Computed values

H-saturated 4H-SiC(11-20), neutral B atom on Si's site, 1.07 nm² cell by rev-vdW-DF2//r2SCAN+rVV10 (remark: r2SCAN+rVV10 missed its lab check; includes a rearrangement of the surface; may include the trapping of the dopant's carrier) => segregation energy from the fifth atomic layer to the second atomic layer (negative if favourable) 0.04 eV
clean GaN (11-20) facet, neutral O atom on N's site, 1.14 nm² cell by HSE06-D3(BJ)//r2SCAN+rVV10 (remark: r2SCAN+rVV10 missed its lab check; its electronic state is in doubt; may include the trapping of the dopant's carrier; the dopant has lost some of that site's bonds) => segregation energy from the fifth atomic layer to the second atomic layer (negative if favourable) -0.97 eV